Calculated properties

[GGA-PBE] rhombohedral RuNi [R-3m, rhombohedral], (0001) in-plane biaxial strain of -0.8%: calculated band gap = 0.00 eV